First-principles data

HfV2O5 [C2/c]
functional: r2SCAN+U
remark: the magnetic order is undecided
largest site-resolved magnetic moment: 1.48 μ_B
magnetization: 0.51 T
FM stabilisation energy against the most favourable competing order: 0.0 meV per magnetic atom

NaMnOF₂ [Cmcm]
functional: r2SCAN+U
remark: the magnetic order is undecided
largest site-resolved magnetic moment: 3.32 μ_B
magnetization: 0.78 T
FM stabilisation energy against the most favourable competing order: 0.0 meV per magnetic atom

CoGa₂VTe₆ [P-3m1]
functional: r2SCAN+rVV10
largest site-resolved magnetic moment: 2.36 μ_B
magnetization: 0.00 T
modulus of the electron spin polarization P(EF): 0.00 %
FM stabilisation energy against the most favourable competing order: -46 meV per magnetic atom

TiVMn₃Sn [P3m1]
functional: DFT (PBEsol)
largest site-resolved magnetic moment: 1.35 μ_B
magnetization: 0.30 T
modulus of the electron spin polarization P(EF): 100 %

OsNbO₄ [P2₁]
functional: DFT (r2SCAN)
largest site-resolved magnetic moment: 0.39 μ_B
magnetization: 0.00 T
modulus of the electron spin polarization P(EF): 0.00 %
FM stabilisation energy against the most favourable competing order: -35 meV per magnetic atom

CuMnOSe [P-3m1]
functional: r2SCAN+rVV10
largest site-resolved magnetic moment: 3.76 μ_B
magnetization: 0.00 T
modulus of the electron spin polarization P(EF): 0.00 %
FM stabilisation energy against the most favourable competing order: -37 meV per magnetic atom

CoCrZrO5 [P21/c]
functional: r2SCAN+U
largest site-resolved magnetic moment: 2.41 μ_B
magnetization: 0.00 T
FM stabilisation energy against the most favourable competing order: -1 meV per magnetic atom

Sr₂AlO₃ [Immm]
functional: DFT (r2SCAN)
remark: the magnetic order is undecided
largest site-resolved magnetic moment: 0.07 μ_B
magnetization: 0.12 T
modulus of the electron spin polarization P(EF): 27 %

Fe₄S₃ [Cmcm]
functional: r2SCAN+rVV10
largest site-resolved magnetic moment: 2.93 μ_B
magnetization: 0.00 T
modulus of the electron spin polarization P(EF): 0.00 %

VSbF₈ [P-1]
functional: r2SCAN+rVV10
remark: the magnetic order is undecided
largest site-resolved magnetic moment: 1.52 μ_B
magnetization: 0.17 T
FM stabilisation energy against the most favourable competing order: 0.0 meV per magnetic atom

SrCoMnN₂ [P-1]
functional: DFT (r2SCAN)
largest site-resolved magnetic moment: 2.53 μ_B
magnetization: 0.00 T
modulus of the electron spin polarization P(EF): 0.00 %
FM stabilisation energy against the most favourable competing order: -81 meV per magnetic atom

V₃In₂Sn₅ [P-1]
functional: DFT (r2SCAN)
largest site-resolved magnetic moment: 2.17 μ_B
magnetization: 0.00 T
modulus of the electron spin polarization P(EF): 0.00 %

Cr₂Mn₃H₅ [P-3m1]
functional: DFT (r2SCAN)
largest site-resolved magnetic moment: 2.96 μ_B
magnetization: 0.00 T
modulus of the electron spin polarization P(EF): 0.00 %

CuZn₂O₃ [P4₂/mmc]
functional: DFT (r2SCAN)
largest site-resolved magnetic moment: 0.62 μ_B
magnetization: 0.00 T
FM stabilisation energy against the most favourable competing order: -17 meV per magnetic atom

Ca₂Y₃Co₅C₅ [Pmmm]
functional: DFT (r2SCAN)
largest site-resolved magnetic moment: 1.52 μ_B
magnetization: 0.00 T
modulus of the electron spin polarization P(EF): 0.00 %
FM stabilisation energy against the most favourable competing order: -58.6 meV per magnetic atom

Ba₂NiPdO₅ [P2₁/c]
functional: r2SCAN+U
largest site-resolved magnetic moment: 0.84 μ_B
magnetization: 0.00 T
FM stabilisation energy against the most favourable competing order: -28 meV per magnetic atom

Y₂Ti₂Si₃ [Pnma]
functional: DFT (r2SCAN)
largest site-resolved magnetic moment: 1.12 μ_B
magnetization: 0.00 T
modulus of the electron spin polarization P(EF): 0.00 %
FM stabilisation energy against the most favourable competing order: -29 meV per magnetic atom

Fe3GaO6 [P3]
functional: hybrid DFT (HSE06)
largest site-resolved magnetic moment: 3.97 μ_B
magnetization: 0.20 T
FM stabilisation energy against the most favourable competing order: -196 meV per magnetic atom

BiCrBPTe₆ [P1]
functional: r2SCAN+rVV10
largest site-resolved magnetic moment: 3.09 μ_B
magnetization: 0.12 T
FM stabilisation energy against the most favourable competing order: 6 meV per magnetic atom

Hf₃Te [C2/m]
functional: DFT (r2SCAN)
remark: the magnetic order is undecided
largest site-resolved magnetic moment: 0.11 μ_B
magnetization: 0.04 T
modulus of the electron spin polarization P(EF): 31 %
FM stabilisation energy against the most favourable competing order: 2 meV per magnetic atom

Rb7Mn2I11 [R3]
functional: r2SCAN+U+rVV10
remark: the magnetic order is undecided
largest site-resolved magnetic moment: 4.65 μ_B
magnetization: 0.00 T
FM stabilisation energy against the most favourable competing order: 0.0 meV per magnetic atom

Co₂Rh₄Be₃Al₂ [R-3m]
functional: DFT (r2SCAN)
largest site-resolved magnetic moment: 1.94 μ_B
magnetization: 0.00 T
modulus of the electron spin polarization P(EF): 0.00 %
FM stabilisation energy against the most favourable competing order: -18 meV per magnetic atom

CoNi₄PdB₂ [Pmn2₁]
functional: DFT (PBEsol)
largest site-resolved magnetic moment: 1.08 μ_B
magnetization: 0.00 T
modulus of the electron spin polarization P(EF): 0.00 %
FM stabilisation energy against the most favourable competing order: -6 meV per magnetic atom

Co₃NiPt₅ [Cmcm]
functional: DFT (r2SCAN)
largest site-resolved magnetic moment: 2.26 μ_B
magnetization: 0.88 T
modulus of the electron spin polarization P(EF): 53 %
FM stabilisation energy against the most favourable competing order: 11 meV per magnetic atom

Fe₄SnSe₃S₂ [C2/c]
functional: r2SCAN+rVV10
largest site-resolved magnetic moment: 3.11 μ_B
magnetization: 0.00 T
FM stabilisation energy against the most favourable competing order: -224 meV per magnetic atom

CoGaSn₂Sb₃ [Cm]
functional: r2SCAN+rVV10
largest site-resolved magnetic moment: 0.99 μ_B
magnetization: 0.00 T
modulus of the electron spin polarization P(EF): 0.00 %
FM stabilisation energy against the most favourable competing order: -14 meV per magnetic atom

V2AgAl [P4/nmm]
functional: DFT (r2SCAN)
largest site-resolved magnetic moment: 1.92 μ_B
magnetization: 0.00 T
modulus of the electron spin polarization P(EF): 0.00 %

FeScSb₂O₆ [Immm]
functional: r2SCAN+U+rVV10
largest site-resolved magnetic moment: 2.94 μ_B
magnetization: 0.00 T
FM stabilisation energy against the most favourable competing order: -57 meV per magnetic atom

CuFe₂O₂F₄ [P4₂/mnm]
functional: r2SCAN+U
largest site-resolved magnetic moment: 3.94 μ_B
magnetization: 0.00 T
FM stabilisation energy against the most favourable competing order: -103 meV per magnetic atom

Al₃CrO₆ [P321]
functional: r2SCAN+U
largest site-resolved magnetic moment: 2.42 μ_B
magnetization: 0.00 T
FM stabilisation energy against the most favourable competing order: -204 meV per magnetic atom

VSb3S6 [P21/m]
functional: r2SCAN+rVV10
remark: the magnetic order is undecided
largest site-resolved magnetic moment: 1.72 μ_B
magnetization: 0.10 T
FM stabilisation energy against the most favourable competing order: 0.0 meV per magnetic atom

CuW₂O₇ [C2/c]
functional: r2SCAN+rVV10
remark: the magnetic order is undecided
largest site-resolved magnetic moment: 0.69 μ_B
magnetization: 0.10 T
FM stabilisation energy against the most favourable competing order: -0.1 meV per magnetic atom